CaPb2Br6 (space group C2/m), sheet, 2 layers | rVV10 | IP 7.03 eV
GaIn2PSb2 (space group P3m1, No. 156), (11-20) slab, t_film = 6.5 Å | HSE06 | IP 5.15 eV